Within DFT (PBEsol), HfTiSiGeO8 (Imm2) (remark: doubtful: the cell and its end members may not have kept one structure) is found to have an energy of mixing ΔE_mix (reference states: HfTiGe2O8 and HfTiSi2O8, both in space group Imm2) of 2.025 meV per atom.